DFT results

Formula, Space group, Theory, Remark, net magnetization [Bohr magnetons per atom]
AsMn2NY, #63, DFT-r2SCAN, -, 0.0
Pd8Zn, #139, DFT-r2SCAN, -, 0.0
Cs2Hg2Pb5Rh3, #189, DFT-r2SCAN, -, 0.0
BeO4ScY, #62, DFT-r2SCAN, -, 0.0
KAuSe, P63/mmc, DFT-r2SCAN, -, 0.0
CrK2O4Rb, #121, r2SCAN+U, the magnetic order is undecided, 0.0
Fe2NiS6Sn, #164, DFT-r2SCAN, -, 0.0
K2Pb8Rb5, #166, DFT-r2SCAN, -, 0.1
Br2CCu2O3, #5, DFT-HSE06, -, 0.0
alpha-gallium sesquioxide, -, DFT-r2SCAN, -, 0.0
Ba3Co3O8, #4, r2SCAN+U, -, 0.0
CeGeTi, #139, DFT-r2SCAN, -, 1.0
LaRh, #225, DFT-PBE, -, 0.0
B1 titanium(IV) carbide, -, r2SCAN+rVV10, -, 0.0
CaNi(TeO3)2, P-1, r2SCAN+U, -, 0.0
CuMgY, #189, DFT-PBE, -, 0.0
CaIn3Ni, #51, DFT-r2SCAN, -, 0.0
fluorite-type LuH2, Fm-3m, DFT-r2SCAN, -, 0.0
C3Fe2SiTa3, #123, DFT-r2SCAN, -, 0.0
CoFePd2, #139, DFT-r2SCAN, -, 1.5
rubidium tribromide, #140, r2SCAN+rVV10, -, 0.0
CoNa3O3, #2, DFT-r2SCAN, -, 0.0
Fe4Pt, #166, DFT-r2SCAN, -, 2.4
ErPdPb, P-62m, DFT-PBE, 4f moments left out, 0.0